{"compound": "amorphous In-Zn oxide (In:Zn = 2:1)", "system": "O atom (neighbours In at 2.07 Å (which has 5 O), In at 2.08 Å (6 O), In at 2.08 Å (5 O)), defect-free, quenched sample 5, 1 eV broadening, energy scale calibrated to ZnO's measured peak", "method": "LAK with a full core hole on r²SCAN geometries", "remark": "not checked against measurements; a learned potential made the glass", "maximum cross-section σ_max of the 1st of 4 O K-edge absorption peaks [Mb]": 0.94, "σ_abs at O K-edge peak 2 of 4 [Mb]": 0.68, "O K-edge absorption cross section at the 3rd of 4 peaks [Mb]": 0.64, "absolute height of the 4th of 4 oxygen K-edge XAS peaks [Mb]": 0.36}